1. amorphous In-Ga-Zn oxide (In:Ga:Zn = 5:1:6), O atom (bonded to 2 In and 2 Zn; 3.07 Å from the defect) at interstitial H (charge +1; as a hydroxyl; nearest metals Zn at 2.4 Å, Ga at 2.6 Å, Zn at 2.6 Å, Zn at 2.7 Å and In at 2.8 Å): r2SCAN (remark: such values missed their lab check; a learned potential made the glass) quadrupole coupling C_Q of ¹⁷O 3.08 MHz, field-gradient asymmetry η 0.81
2. adsorbed OH on Mo(321) with preadsorbed CH2CHCH2 at 2.7 per nm², surface cell area 1.11 nm²: rev-vdW-DF2 net Bader charge on the adsorbate -0.62 e, work function change on adsorption 0.01 eV, highest harmonic wavenumber of the adsorbate 3626 cm-1
3. the aqueous cleavage of the Si-Ge bond of SiH2(GeH3)-GeH3 (a cluster model of SiGe) by F⁻, 4 further explicit waters, etchant at 1 mol/L, associative path: LC-ωPBE-D3(BJ)/SMD//B3LYP-D4 (remark: this method missed its lab check; no saddle was found, so a constrained structure stands in for it) Gibbs energy of the second transition state relative to the separated reactants (Si-Ge breaks, 25 °C) 91.0 kJ/mol, Gibbs energy of the third transition state relative to the separated reactants (Si-O forms, 25 °C) 91.2 kJ/mol
4. rhombohedral AlLaO3, Zr substitutional on La (ZrLa): r2SCAN Bader charge of the Zr atom (defect charge +1) 2.65 e, Bader charge of the Zr atom (defect charge 0) 2.19 e
5. amorphous oxide with a metal composition of In:Ga:Zn = 1:3:6, O atom (bonded to 2 Ga and 2 Zn; 3.73 Å from the defect) at an O vacancy with one H 3.7 Å away (charge -1; as H on metal; the missing O was bonded to 1 Ga and 3 Zn; the metals nearest to the vacant site are Ga at 1.3 Å, Ga at 1.7 Å, Zn at 2.3 Å, Zn at 3.3 Å and Zn at 3.4 Å): HSE06 on r²SCAN geometries (remark: such values missed their lab check; a learned potential made the glass; metals trap two of the electrons, and in HSE06 such forms are almost never as stable as charge +1) quadrupole coupling C_Q of ¹⁷O 3.17 MHz
6. reaction AlCpI* → Al(Cp)* + I* on Al-terminated NiAl(100): harmonic transition-state theory on rev-vdW-DF2 (remark: this method missed its lab check on barriers; an adsorbate's ring lies on the surface, and has nearly left its metal) log10 of the forward rate constant in s⁻¹ (200 °C) 11.0, log10 of the forward rate constant in s⁻¹ (300 °C) 11.2, log10 of the forward rate constant in s⁻¹ (400 °C) 11.4, log10 of the backward rate constant in s⁻¹ (300 °C, per site at unit coverages) 8.9
7. alpha-Al2O3 (R-3c), interstitial Ag, charge 0, spin 1/2, about C3 symmetry, nucleus: Ag with 2 Al at 2.17 to 2.41 Å and 6 O at 2.22 to 2.27 Å, part of the defect, 2.17 Å from the atom with the most spin: r²SCAN on HSE06 geometries (remark: transition-metal guests' couplings missed their lab check; this charge is never the stable one) axial ¹⁰⁷Ag hyperfine coupling b (A∥ = a + 2b) -21.4 MHz
8. monoclinic ZrO2 (P21/c, monoclinic), complex of a Cl substitutional on O and a N substitutional on O (ClO–NO), charge +1, spin 1/2, on the O site with 3 Zr at a mean 2.09 Å and the O site with 3 Zr at a mean 2.09 Å, about C1 symmetry, nucleus: N with 3 Zr at 2.16 to 2.23 Å, part of the defect and with the most spin: r²SCAN on HSE06 geometries (remark: this charge is never the stable one) quadrupole coupling eQVzz/h of ¹⁴N 6.09 MHz, net spin on the atom (in its Voronoi cell) 0.841 electrons
9. InP(110) (clean surface), Si atom (bonded to N and 3 C; one of 2 alike) of intact adsorbed SiMe3(NHSiMe3), areal coverage of 0.68 per square nanometer: HSE06 ΔSCF on r²SCAN+rVV10 geometries (remark: not checked against measurements) core-level Si 2p3/2 binding-energy shift (relative to Si bonded to N and 3 C in gaseous SiMe3(NHSiMe3)) 0.17 eV
10. bare (10-10)-oriented AlN surface, ordered monolayer of the thiol C6HF5S (R-SH → RS* + H*, R = pentafluorophenyl, H* on a surface anion), surface density 3.24 molecules per nm², 2 in each cell: optB88-vdW on rev-vdW-DF2 geometries (remark: this kind of calculation missed its lab check; such changes were mostly too negative) change in work function on coating (the step in the vacuum level, with no band bending) 0.61 eV
11. the aqueous oxidation of the Zn-S bond of Zn(OH)(H2O)2-SH (a cluster model of ZnS) by Br2, 3 further explicit waters, etchant at 1 mol/L, multistep oxidation: ωB97M-V/SMD//B3LYP-D4 (remark: this method missed its lab check; includes the metal's uptake of water; the metal may hold too few waters) electronic energy of the fourth transition state relative to the separated reactants (Zn-S breaks) -209.7 kJ/mol, electronic energy of the product complex relative to the separated reactants -220.6 kJ/mol
12. amorphous gallium zinc oxide with an atomic Ga:Zn ratio of 1:2, Zn atom (with a share of the trapped electrons; neighbours O at 1.99, 1.99 and 2.02 Å; nearest metal Zn at 2.43 Å; 1.76 Å from the defect) at an O vacancy holding one H (charge -1; as H on metal; the missing O was bonded to 4 Zn; nearest metals Zn at 1.8 Å, Zn at 1.8 Å, Zn at 2.0 Å, Zn at 2.2 Å and Ga at 3.1 Å): r2SCAN (remark: a learned potential made the glass; it may ionize in a larger cell; metals trap two of the electrons, and in HSE06 such forms are almost never as stable as charge +1) gain of s electrons in the atom's sphere (relative to the same atom without the defect) 0.04
13. AlSb (F-43m), recoiling Sb atom, bonded to 4 Al, 144-atom cell at 0 K, kicked along [-0.2 -1 -0.57], 29° from pointing at a bonded neighbour, on a line that passes 1.3 Å from the Al atom 2.3 Å ahead, one trajectory after a recoil of 17.2 eV: PBEsol on r²SCAN geometries (remark: not checked against measurements) energy stored in the relaxed damage 3.81 eV
14. CdSe (F-43m, cubic), tensile loading in the [111] direction, uniaxial stress state: r2SCAN transverse strain (along [1-10], at 15% tensile strain) -3.3 %, transverse strain (along [1-10], at 16.4% tensile strain) -3.3 %, transverse strain (along [1-10], at 17.5% tensile strain) -3.3 %, transverse strain (along [1-10], at 18.1% tensile strain) -3.1 %, transverse strain (along [1-10], at 18.8% tensile strain) -3.0 %, transverse strain (along [1-10], at 20% tensile strain) -2.6 %
15. hydroxylated (101) face of α-cristobalite SiO2 with 4.9 OH nm⁻² present as single silanols, loss peak (mostly the O-H stretch of OH bonded to Si) in the infrared difference spectrum (after less before, reacting groups only, field normal to the surface, 20 cm-1 line width) of the step O-SiMe3* + Si2Cl6 → O-Si(SiCl3)Cl2* + SiMe3Cl (earlier: SiMe3(NMe2) binds at O-H and loses NMe2 as HNMe2; SiCl3 = trichlorosilyl), cell area 1.6 nm²: r²SCAN+rVV10 (remark: not checked against measurements; the product may have lower forms) infrared intensity lost (per cell, as that of one line of the same height) 26 km/mol
16. reaction Ru(CH2CHCHCH2)(PhEt)* → Ru(cyclo[C(CHCH3)CHCHCHCHCH])(CH2CHCHCH2)* + H* on Ru(0001), PhEt: ethylbenzene: harmonic transition-state theory on r²SCAN+rVV10//rev-vdW-DF2 (remark: the same calculation in rev-vdW-DF2 missed its lab check on barriers; the barrier may be far too high, as the path may not begin at the reactant's lowest pose) log10 of the reaction probability per collision from the gas (300 °C) 0.0
17. 6-atom Re cluster on CH3-terminated Si(111), with one CH3 per top-layer Si atom, putative global minimum, unreacted with the surface: r²SCAN+rVV10 (remark: this method missed its lab check) energy per atom relative to the bulk metal 3.69 eV, binding energy per atom against free atoms (positive if bound) 4.27 eV
18. β-Si3N4(0001) with 6.0 NH2 and 6.0 NH per nm², band of the antisymmetric Si-C stretch of CH3 bonded to Si (mixed with the rock of CH3 bonded to Si; 2 modes per cell) at the reacting site after the step N-H* + SiMe3Cl → N-SiMe3* + HCl, 1.5 nm² cell: PBEsol (remark: such values missed their lab check in r2SCAN+rVV10; the product may have lower forms; less sure, as it couples to atoms that were held) harmonic wavenumber (intensity-weighted mean) 677 cm-1
19. Bi4 cluster adsorbed on the bare WC(0001) surface with W termination, unreacted with the surface: RPBE (remark: the same calculation in r2SCAN+rVV10 missed its lab check; a larger cell may hold a lower, longer shape) energy of the heaped or upright form less the flat-lying form 2.48 eV
20. zinc-blende GaP, complex of a Zn substitutional on Ga and a vacant P site (ZnGa–VP), charge +1, spin 1/2, about C3v symmetry, nucleus: P with 4 Ga at 2.32 to 2.39 Å, 2.32 Å from the atom with the most spin, mean of 6 alike: PBEsol on HSE06 geometries (remark: this charge is never the stable one; the isotropic part lacks core polarization; in a test radical the isotropic part was over 25% off the all-electron value) isotropic ³¹P hyperfine coupling a 3.29 MHz, axial ³¹P hyperfine coupling b (A∥ = a + 2b) 3.50 MHz
21. amorphous InGaZnO4 with 6.9 OH per nm², reaction O-H* + O-SiMe2(NMe2)* → (O)2SiMe2* + HNMe2 (later ligand exchange; following O-H* + SiMe2(NMe2)2 → O-SiMe2(NMe2)* + HNMe2; the grafted Si is bonded to one O of the surface), 1.16 nm² cell: r²SCAN+rVV10 (remark: this method missed its lab check on barriers; a higher saddle may lie on the way; may be largely strain; one patch of a glass that a learned potential made; other bonds change too; the path ends above the lowest product, and the step's own rise may be far lower; the saddle covers only part of the step) overall barrier (largest rise from any state to a later one, desorption included) 1.19 eV
22. amorphous Al2O3 sandwiched between TaN(001) electrodes, Ta atom (bonded to 6 N at 2.24 to 2.30 Å and 1 Ta at 2.79 Å; 2.2 Å into the electrode from the electrode's outer plane) in a stack: LAK ΔSCF on r²SCAN geometries (remark: atoms' shifts narrowly missed their lab check; one small model of the interface; the stack has a lower, rebuilt form) difference of the Ta 4f binding energy from that of gaseous TaF5 (the solid's counted from the Fermi level, and the gas's from the vacuum level) -12.04 eV, core-level Ta 4f binding-energy shift (relative to the mean line inside the electrode) -0.35 eV
23. RuSi (Pm-3m, cubic), vacancy-assisted Ga migration, occupying the Ru lattice site, associated with a missing Ru atom: optB86b-vdW on r²SCAN geometries (remark: the same calculation in r2SCAN missed its lab check; may not be converged with the cell's size) activation energy of diffusion at a fixed vacancy concentration 3.10 eV
24. Hf-O bond breaking by OH⁻(aq) in HfO2 modeled as a Hf(OH)F2-OHf(OH)3 cluster, 1 M etchant, +3 explicit H2O, hydrolytic cleavage: B3LYP-D4/C-PCM (remark: this method missed its lab check; the metal has fewer neighbors than in many solids, so may react far more easily than its film; the metal may hold too few waters; ωB97M-V's barriers on metals are below measured ones; forms with a further bridge, which can be much lower, were left out) Gibbs energy rise at 25 °C (between the two points that set ωB97M-V's barrier) 56.7 kJ/mol